Computed values

Q: What does r²SCAN+rVV10 on r²SCAN geometries give for one impact of a neutral 25 eV Cl atom on rearranged form of amorphous SiO2 with F (incident along the normal, on a line that passes 0.56 Å from F 1.4 Å below the top and 0.92 Å from Si 2.3 Å below the top, slab at 0 K, at the moment of the greatest force on the projectile) (remark: not checked against measurements; one trajectory, not a mean; a learned potential made the glass)?
A: The potential energy (relative to the slab at rest and the projectile far away) is 8.49 eV.

Q: What does r²SCAN+rVV10 on r²SCAN geometries give for an extra Cu atom in amorphous Zn2SiO4 (charge +1, Fermi level at mid-gap, mean over cells' lowest sites) (remark: not checked against measurements; a learned potential made the glass)?
A: The solution energy (against bulk Cu) is 0.26 eV and the solution energy (against a free Cu atom) is -3.87 eV.

Q: What does r²SCAN give for the (111) surface of L1_2 Al3Lu with one O adatom per cell (surface area per cell: 120 Å²)?
A: The mean Al-O bond length between added atoms and the substrate is 1.82 Å and the mean Lu-O bond length between added atoms and the substrate is 2.13 Å.

Q: What does r²SCAN give for an O atom (bonded to 3 In; 3.35 Å from the defect) at interstitial H (charge +1; as a hydroxyl; nearest metals In at 2.7 Å, In at 2.7 Å, In at 2.9 Å, Ga at 2.9 Å and In at 3.0 Å) in amorphous In-Ga mixed oxide with a molar In-to-Ga ratio of 1:1 (remark: such values missed their lab check; a learned potential made the glass)?
A: The quadrupole coupling C_Q of ¹⁷O is 4.74 MHz and the field-gradient asymmetry η is 0.65.